| Compound | Symmetry | Case | Theory | Result |
|---|---|---|---|---|
| KNaZn2P2 | P-3m1 | - | HSE06 | formation energy -0.5 eV per atom |
| BaZnH4 | P21/m | - | r2SCAN | magnetic moment 0.0 μB per atom |
| CsPdF5 | No. 2 | non-spin-polarized | r2SCAN+rVV10 | shear modulus 11 GPa; Young's modulus of elasticity 29 GPa |
| Tl2HgO2 | No. 12 | - | HSE06 | calculated Eg^dir 2.39 eV |
| SbBr3Cl2 | No. 194 | - | r2SCAN+D4 | formation energy -0.6 eV per atom |
| Mg6Cu16Si7 | No. 225 | - | r2SCAN+rVV10 | magnetic moment 0.0 μB per atom |
| LiRh2OsO6 | No. 31 | - | r2SCAN | magnetic moment 0.1 μB per atom |
| SrMnFe3O7 | Cc | - | r2SCAN+U | maximum on-site magnetic moment 3.92 μ_B; Js 0.00 T; energetic preference for ferromagnetism over the lowest-lying alternative ordering -240 meV per magnetic atom |
| Ca6GaSiN2 | No. 225 | - | r2SCAN | formation energy -0.7 eV per atom |
| BaAl2GeS6 | P1 | - | r2SCANh | calculated Eg 3.9 eV |
| VZn3Ga3 | No. 166 | - | r2SCAN | formation energy -0.1 eV per atom |
| Ca2MgMoO6 | No. 146 | - | r2SCANh | formation energy -2.8 eV per atom |